First-principles data

Compound, Space group, Functional, Bulk modulus B [GPa]
InGaAlSb₃, P3m1, SevenNet-l3i5 (machine-learned potential), 35
CuFeNi₆, Cmmm, SevenNet-0 (machine-learned potential), 180